Computed values

MnNi2In3 (#123) (external pressure of 1.5 GPa) was studied in DFT (r2SCAN), where its DOS near EF (about ±0.4 eV) equals 0.473 states/eV per atom and its maximum site-projected spin moment equals 3.766 μ_B. La3Y3P2As4 (C2) (-1.5% uniaxial strain along [010]) was studied in v2-sregTM, where its DOS near EF (about ±0.4 eV) equals 0.119 states/eV per atom. BaMn2As2O (#123) (spin spiral, turn angle 120°) was studied in AM05, where its DOS near EF (about ±0.4 eV) equals 0.617 states/eV per atom, its maximum site-projected spin moment equals 2.715 μ_B and its ΔE vs. the calculation with initially parallel spins equals 23.99 meV per Mn atom. Mg2Pt9Ni (#123) was studied in TM, where its DOS near EF (about ±0.4 eV) equals 0.951 states/eV per atom. Within DFT (r2SCAN), La6PAs5 (#12) (sheared by +3% between the [001] and [010] axes) is found to have a DOS near EF (about ±0.4 eV) of 0.087 states/eV per atom, a ΔE vs. the undeformed cell of 3.705 meV atom⁻¹ and a τ of 1.339 GPa. Within DFT (r2SCAN), Mg2Y2Rh4SnSi3 (#1) is found to have a DOS near EF (about ±0.4 eV) of 0.422 states/eV per atom. Fe3Ir2PdNi6 (Pmm2) (+2.4% biaxial strain in the (001) plane, other dimensions held) was studied in hybrid DFT (HSE06), where its DOS near EF (about ±0.4 eV) equals 0.297 states/eV per atom, its near-EF spin polarization equals -0.37 % and its maximum site-projected spin moment equals 3.605 μ_B. Within DFT (r2SCAN), Mg2Sc2Pd3Pt9 (#139) is found to have a DOS near EF (about ±0.4 eV) of 0.760 states/eV per atom.